First-principles data

* Pb4SSe2Te [Pm]: GGA-PBEsol CBM effective mass 0.37 m0
* cubic Tl2TeCl6 [No. 225], +2% uniaxial strain along [001], other dimensions held: GGA-PBE CBM effective mass 0.46 m0
* orthorhombic AgAuO [No. 67]: GGA-PBEsol CBM effective mass 0.41 m0
* orthorhombic Ta2O5 [No. 59], +1.5% uniaxial strain along [001]: revPBE CBM effective mass 0.47 m0
* tetragonal BaSrHf2O6 [No. 123], +2% uniaxial strain along [010]: r2SCAN meta-GGA CBM effective mass 0.49 m0
* rhombohedral CdMgC2S6 [No. 148]: revTPSS CBM effective mass 0.51 m0
* cubic K3LaI6 [No. 225]: GGA-PBEsol CBM effective mass 0.42 m0
* ilmenite-type MgSnO3 [R-3], at 2.5 GPa: DFT-LDA CBM effective mass 0.29 m0